RbSnSb (rubidium tin antimonide) (space group Imm2); r2SCAN+rVV10; net magnetic moment μ: 0.00 μB per atom
Hf3BeIn (space group Pm-3m); r²SCAN; crystallographic density D_x: 10.69 g/cm^3; decomposition energy (negative if stable): 232 meV/atom; E_coh per atom: 5.03 eV/atom; density of states at the Fermi level: 0.70 per eV per atom
Mg3(BO3)F3 (space group P63/m); r²SCAN; ion-clamped dielectric constant (r²SCAN): 2.27
ScRhIrSi2 (scandium rhodium iridium silicide) (space group P4/nmm); r²SCAN; theoretical energy gap: 0.00 eV